First-principles data

| Compound | Symmetry | Case | Method | Result |
|---|---|---|---|---|
| Sr3Ir8Ge7Si | Amm2 | (001) surface | BEEF-vdW, on RPBE's structures | adsorption energy of H by BEEF-vdW -0.23 eV; adsorption energy of CO by BEEF-vdW -0.09 eV; adsorption energy of H less that of CO by BEEF-vdW -0.14 eV |
| Al<sub>7</sub>B<sub>16</sub>Ga<sub>5</sub>Mo<sub>16</sub> | Cmm2 | (001) facet, slab: large | BEEF-vdW, on RPBE's structures | adsorption energy of H by BEEF-vdW -0.25 eV |
| Co2OsGe2As4 | P21/c | (100) surface, slab: large | BEEF-vdW, on RPBE's structures | adsorption energy of H by BEEF-vdW -0.26 eV; adsorption energy of S by BEEF-vdW -1.04 eV; adsorption energy of H less that of S by BEEF-vdW 0.78 eV |
| Hf<sub>9</sub>In<sub>4</sub>N<sub>6</sub> | P-6m2 | (0001) facet | BEEF-vdW, on RPBE's structures | adsorption energy of H by BEEF-vdW 0.11 eV |